First-principles data

Q: What does DFT-PBEsol give for the band of the bend of OH bonded to Si (2 modes per cell) at the reacting site after the step O-H* + Si(nPr)(OMe)3 → O-Si(nPr)(OMe)2* + MeOH on OH-terminated amorphous SiO2 (4.1 OH nm⁻²) (1.5 nm² cell) (remark: such values missed their lab check in r2SCAN+rVV10; one small patch, and a learned potential made the glass; the product may have lower forms)?
A: The harmonic wavenumber (intensity-weighted mean) is 1059 cm-1.

Task: estimate the DFT (r2SCAN) result for a hydrogen interstitial paired with a missing nitrogen atom in wurtzite gallium(III) nitride (charge 0, Cs symmetry, local vibrational mode: the 3rd highest of 3, a bend or wag of H across its bonds to Ga and Ga).
Answer: harmonic wavenumber 818 cm-1

Q: What does PBEsol at r2SCAN's lattice give for a carbon interstitial paired with aluminum incorporated on the silicon sublattice in 4H-silicon carbide [P6_3mc] (4H polytype, charge 0, Cs symmetry, local vibrational mode: the 2nd highest of 2, in a phonon gap) (remark: its lab check passed, but had no case like this)?
A: The harmonic wavenumber is 703 cm-1.

Task: estimate the rev-vdW-DF2 result for the band of the bend of SiH bonded to four Si (2 modes per cell) at the reacting site after the step SiH4(g) → SiH3* + H* (at an adatom and the nearest rest atom (bare Si and bare Si)) on clean Si(111)-2×2 with adatoms (1.5 nm² cell) (remark: the product may have lower forms).
Answer: harmonic wavenumber (intensity-weighted mean) 543 cm-1

Q: What does RPBE at r2SCAN's lattice give for C on O's site next to interstitial H in HfZrO4 [Pc] (polar orthorhombic phase, Hf and Zr in alternate (001) planes, charge +3, at a 3-fold site of O, C1 symmetry, local vibrational mode: the highest of 5, mainly a stretch of C-H) (remark: the structure may be metastable in r2SCAN)?
A: The harmonic wavenumber is 2951 cm-1.

Q: What does rev-vdW-DF2 give for the band of the antisymmetric N-H stretch of weakly hydrogen-bonded NH2 bonded to Si (4 modes per cell) at the reacting site before the step N-H* + SiMe3(NMe2) → N-SiMe2(NMe2)* + CH4 on NH2/NH-terminated β-Si3N4(0001) (6.0 NH2 nm⁻², 6.0 NH nm⁻²) (1.5 nm² cell) (remark: such values missed their lab check in r2SCAN+rVV10)?
A: The harmonic wavenumber (intensity-weighted mean) is 3491 cm-1.

Task: estimate the RPBE at r2SCAN's lattice result for a nitrogen interstitial paired with silicon incorporated on the hafnium sublattice in monoclinic hafnia [P2_1/c] (charge +2, C1 symmetry, local vibrational mode: the 2nd highest of 4, an asymmetric O-N-O stretch) (remark: its lab check passed, but had no case like this).
Answer: harmonic wavenumber 1135 cm-1

Q: What does ωB97X-D3(BJ) give for gaseous OsOCl2 (name: dichlorooxoosmium)?
A: The harmonic wavenumber (mode 1 of 6 in ascending order) is 116 cm-1, the harmonic wavenumber (mode 2 of 6 in ascending order) is 172 cm-1, the harmonic wavenumber (mode 3 of 6 in ascending order) is 181 cm-1, the harmonic wavenumber (mode 4 of 6 in ascending order) is 426 cm-1, the harmonic wavenumber (mode 5 of 6 in ascending order) is 427 cm-1 and the harmonic wavenumber (mode 6 of 6 in ascending order) is 1159 cm-1.

Task: estimate the DFT (r2SCAN) result for a missing zinc atom paired with silicon incorporated on the gallium sublattice in IGZO [P2/m] (Ga and Zn ordered in rows, charge -1, C1 symmetry, local vibrational mode: the highest of 4, mainly a stretch of O-Si) (remark: its lab check passed, but had no case like this).
Answer: harmonic wavenumber 951 cm-1, harmonic wavenumber (³⁰Si in place of ²⁸Si at the defect's Si) 939 cm-1 and harmonic wavenumber (¹⁸O in place of ¹⁶O at an O 1.62 Å from the defect's Si) 923 cm-1

Task: estimate the HSE06 at r2SCAN's lattice result for a hydrogen interstitial paired with a missing oxygen atom in alpha-aluminum oxide [R-3c] (charge -1, C1 symmetry, local vibrational mode: the 2nd highest of 3, a bend or wag of H across its bonds to Al and Al).
Answer: harmonic wavenumber 1234 cm-1

Task: estimate the DFT-PBEsol result for the band of the Al-N stretch of NH2 bonded to Al (mixed with the motion of the slab's own bonds; one mode per cell) on AlN(10-10) with all Al on-top sites singly occupied by NH2 and all N on-top sites by H (0.9 nm² cell).
Answer: harmonic wavenumber 747 cm-1

Task: estimate the PBEsol at r2SCAN's lattice result for a vacancy of Si next to interstitial H in zinc-blende SiGe [F-43m] (an ordered alloy, charge 0, Cs symmetry, local vibrational mode: the 3rd highest of 3, a bend or wag of H across its bond to Ge).
Answer: harmonic wavenumber (64-site cell, one k-point) 425 cm-1

Task: estimate the ωB97X-D3(BJ) result for gaseous GaHF⁺ (singlet, cation of: fluorohydridogallium).
Answer: harmonic wavenumber (mode 1 of 4 in ascending order) 488 cm-1, harmonic wavenumber (mode 2 of 4 in ascending order) 492 cm-1, harmonic wavenumber (mode 3 of 4 in ascending order) 826 cm-1 and harmonic wavenumber (mode 4 of 4 in ascending order) 2206 cm-1

Q: What does ωB97X-D3(BJ) give for gaseous InOF (name: fluorooxoindium)?
A: The harmonic wavenumber (mode 1 of 4 in ascending order) is 159 cm-1, the harmonic wavenumber (mode 2 of 4 in ascending order) is 159 cm-1, the harmonic wavenumber (mode 3 of 4 in ascending order) is 623 cm-1 and the harmonic wavenumber (mode 4 of 4 in ascending order) is 830 cm-1.

Task: estimate the rev-vdW-DF2 result for the band of the Si-H stretch of SiH2 bonded to two Ge (the higher in wavenumber of 2 such; one mode per cell) at the reacting site before the step Cl* + H* → HCl(g) (with both atoms from the first of two neighbouring top atoms that aren't dimerised (SiH-Cl and SiH-H); each site atom also has an outer H) on otherwise H-covered Ge(001)-2×1, with its top layer of Si (2.6 nm² cell).
Answer: harmonic wavenumber 2149 cm-1